At the PET-OMAD-S (machine-learned potential) level, cubic Ag1 Cu1 Hf1 In1 (F4̄3m) shows a longitudinal sound speed in the polycrystalline material of 3.827 km/s, a polycrystalline transverse sound velocity of 1.706 km/s and a Θ_D (elastic) of 221.7 K.
At the PET-MAD-S 1.6 (machine-learned potential) level, Ra2LuMoO6 (Fm-3m) shows a longitudinal sound speed in the polycrystalline material of 4.824 km/s, a polycrystalline transverse sound velocity of 2.749 km/s and a Θ_D (elastic) of 369.4 K.
At the DFT-r2SCAN level, FePt2Zn (P4/mmm) shows a longitudinal sound speed in the polycrystalline material of 4.550 km/s, a polycrystalline transverse sound velocity of 2.317 km/s and a Θ_D (elastic) of 320.4 K.
According to PET-MAD-S 1.6+D3(BJ) (machine-learned potential), In3GaAsPSb2 (Amm2) has a longitudinal sound speed in the polycrystalline material of 3.974 km/s, a polycrystalline transverse sound velocity of 2.138 km/s and a Θ_D (elastic) of 231.5 K.
According to DFT-PBEsol, MgAl2Nb6C3 (Cm) (remark: doubtful: it relaxed to a cell whose proportions differ from the given one's by over 8%) has a longitudinal sound speed in the polycrystalline material of 7.046 km/s, a polycrystalline transverse sound velocity of 4.187 km/s and a Θ_D (elastic) of 563.6 K.
At the PET-OMAD-S (machine-learned potential) level, monoclinic Al2 B2 Ga1 In1 Sb6 (C2) shows a longitudinal sound speed in the polycrystalline material of 4.290 km/s, a polycrystalline transverse sound velocity of 2.317 km/s and a Θ_D (elastic) of 260.9 K.
At the DFT-r2SCAN level, Cr3Pt3Au2 (Cmmm) (remark: not the ground state) shows a longitudinal sound speed in the polycrystalline material of 4.066 km/s, a polycrystalline transverse sound velocity of 1.947 km/s and a Θ_D (elastic) of 260.6 K.
According to MACE-MPA-0 (machine-learned potential), cubic Hf1 Mo1 Ni1 Ti1 (F4̄3m) has a longitudinal sound speed in the polycrystalline material of 4.841 km/s, a polycrystalline transverse sound velocity of 2.518 km/s and a Θ_D (elastic) of 333.8 K.
At the HISS level, TiAuAl (F-43m) shows a longitudinal sound speed in the polycrystalline material of 5.277 km/s, a polycrystalline transverse sound velocity of 2.848 km/s and a Θ_D (elastic) of 358.8 K.
According to DFT-PBEsol, monoclinic Al2 N1 P1 Ti6 (C2/m) has a longitudinal sound speed in the polycrystalline material of 7.459 km/s, a polycrystalline transverse sound velocity of 4.261 km/s and a Θ_D (elastic) of 572.1 K.
According to DFT-r2SCAN, orthorhombic Al2 Cu9 In1 (Immm) has a longitudinal sound speed in the polycrystalline material of 4.933 km/s, a polycrystalline transverse sound velocity of 2.246 km/s and a Θ_D (elastic) of 323.4 K.
According to PET-OMat-S (machine-learned potential), cubic Cu1 Fe1 Hf2 (Fm3̄m) has a longitudinal sound speed in the polycrystalline material of 4.064 km/s, a polycrystalline transverse sound velocity of 1.898 km/s and a Θ_D (elastic) of 251.9 K.
According to SevenNet-0 (machine-learned potential), cubic Ca3 In1 O1 (Pm3̄m) has a longitudinal sound speed in the polycrystalline material of 5.039 km/s, a polycrystalline transverse sound velocity of 2.890 km/s and a Θ_D (elastic) of 335.7 K.
According to DFT-PBEsol, tetragonal Ag1 Au3 Mg2 Y2 (I4mm) has a longitudinal sound speed in the polycrystalline material of 3.610 km/s, a polycrystalline transverse sound velocity of 1.818 km/s and a Θ_D (elastic) of 223.3 K.
According to PET-OMat-S (machine-learned potential), rock-salt NbC (Fm-3m) has a longitudinal sound speed in the polycrystalline material of 7.961 km/s, a polycrystalline transverse sound velocity of 4.434 km/s and a Θ_D (elastic) of 652.6 K. As measured, NbC (Fm-3m) has a Debye temperature of 742 K (from elastic constants, per gram-atom basis, average or preferred value).
According to DFT-PBEsol, tetragonal Pt2 Ti1 V5 (P4̄m2) has a longitudinal sound speed in the polycrystalline material of 5.969 km/s, a polycrystalline transverse sound velocity of 3.217 km/s and a Θ_D (elastic) of 446.4 K.